At the GW (G0W0 from r²SCAN) level, hexagonal Sc2O2S [P63/mmc] shows a theoretical E_gap of 3.9 eV.

At the DFT-PBE level, Se [R-3] shows a theoretical E_gap of 1.6 eV. Experimentally, Se (R-3) has a band gap of 1.9 eV (rhombohedral (Se6 rings)).

According to DFT-r2SCAN, CuAl2-type Ta2Ni [I4/mcm] has a theoretical E_gap of 0.0 eV. In the lab, it shows a band gap of 0 eV (C16, a metal, no gap).

At the r²SCAN+rVV10 level, tetragonal Mn2Ni2Al [I4/mmm] shows a theoretical E_gap of 0.0 eV.

At the DFT-PBE level, hexagonal ThAgIn [P63mc] shows a theoretical E_gap of 0.0 eV.

At the DFT-HSE06 level, orthorhombic LiMnTiO4 [Imma] shows a theoretical E_gap of 2.6 eV.

At the DFT-r2SCAN level, orthorhombic KMnCl3 [Pnma] shows a theoretical E_gap of 3.4 eV.

According to DFT-HSE06, rhombohedral CaAl2ThO6 [R32] has a theoretical E_gap of 6.5 eV.

According to DFT-HSE06, Ga2Al2SeS3 [P3m1] has a theoretical E_gap of 2.0 eV.

According to DFT-r2SCAN, monoclinic Ta2V3Os3 [C2] (spin polarisation off) has a theoretical E_gap of 0.0 eV.

According to DFT-PBE, trigonal Y5Bi3Br6 [P31m] has a theoretical E_gap of 0.6 eV.

At the DFT-HSE06 level, Li5PS [P63/mmc] shows a theoretical E_gap of 2.5 eV.

At the DFT-HSE06 level, orthorhombic GeF2 [P212121] shows a theoretical E_gap of 5.2 eV.

At the HSE06 with spin-orbit coupling level, rhombohedral Pb2Bi4Sb2Te11 [R3m] shows a theoretical E_gap of 0.1 eV.

At the DFT-HSE06 level, rhombohedral SrCdO2 [R-3m] shows a theoretical E_gap of 3.2 eV.

According to DFT-r2SCAN, cubic HgOs2O6 [Fd-3m] has a theoretical E_gap of 0.0 eV.